First-principles data

BiCu<sub>2</sub>SbS<sub>4</sub> [Pmn2<sub>1</sub>], wavelength: 1550
functional: HSE06 with independent particles, at 1550 nm
HSE06 refractive index at 1550 nm (for photon energies below the direct gap): 3.25
refractive-index anisotropy Δn at 1550 nm from the HSE06 electronic structure (when below the direct energy gap): 0.089